Simulation summary

According to CCSD(T)//ωB97X-D3(BJ), gaseous RuMeF2 (name: difluoro(methyl)ruthenium) (remark: not checked against measurements; a ground state's spin is unsure) has an adiabatic IP of 9.64 eV.
According to r²SCAN, the carbon–fluorine complex (C$_{Si}$–F$_{C}$) in 4H-SiC (4H polytype, charge +3, Cs symmetry, local vibrational mode: the highest of 2) has a harmonic isotope shift ν(¹³C) − ν(¹²C) for substitution of the defect C atom of -20.7 cm⁻¹.